compound  system  theory  ¹⁴N quadrupole coupling constant e²qQ/h [MHz]  ∫(ρ↑ − ρ↓) dV over the atom's Voronoi cell [electrons]
w-AlN  manganese incorporated on the aluminum sublattice, charge +2, spin 1, about C3v symmetry, nucleus: N with 1 Mn at 1.80 Å and 3 Al at 1.98 to 2.00 Å, 1.8 Å from the atom with the most spin, mean of 3 alike  r2SCAN on HSE06 geometries  1.73  -0.011